Calculated properties

[r2SCAN meta-GGA] Si: the Si(001) surface with 2 N and 2 H added, structure 6a4e05: energy relative to the initial configuration = -0.53 eV